formula, space group, case, theory, density of states within about 0.2 eV of the Fermi energy [states/eV per atom]
CaIrGaAl, R3m, "(11-20) surface, 12.8 Å film", LDA, 0.469